r²SCAN+rVV10 run on ReRbCsO4 (space group I-4, #82) finished: calculated E_gap = 1.04 eV
HSE06 hybrid DFT run on HgCN2 (space group P21/c) finished: calculated E_gap = 3.21 eV